DFT results

Calculations on the HfPd2Si2 (100) surface (I4/mmm, No. 139) (slab thickness = 5.8 Å) with PBEsol yield an E_surf of 1.95 J/m².

With HSE03, we obtain for Ge3Si5Ti7W (Pm, No. 6) a mean density of states in a window of roughly ±0.4 eV centred on EF of 0.454 states/eV per atom.

Calculations on Ti substituting for Sc in ScRhZn4 (F-43m) (1 in 4) with r2SCAN+D3(BJ)-ATM yield a M_tot per cell of 1 μ_B and a largest local spin magnetic moment μ_spin of 1.000 μ_B.

With CAM-B3LYP, we obtain for Au substituting for Ge in rutile GeO2 (P42/mnm) (1 in 8) a computed E_gap (HOMO-LUMO) of 0.000 eV.

Calculations on a Pb dopant on a Ta site in Mo6Ta (R-3, No. 148) (substitution level 1/5) with HSE06 yield a ΔE_sub of 3.04 eV.

With PBEsol, we obtain for the AlCoLa2O6 (11-20) surface (R-3, No. 148) (slab thickness = 10.7 Å) a valence band maximum below the vacuum level of 5.04 eV.

With MACE-MPA-0 (machine-learned potential), we obtain for a neutral La interstitial in La2Au3Al4Si2 (Cmmm) (33-atom cell, from the pure elements) a defect formation energy of 1.88 eV.

With r2SCAN+SOC, we obtain for CGe6Si3 (Cm, No. 8) a mean density of states in a window of roughly ±0.4 eV centred on EF of 0.051 states/eV per atom.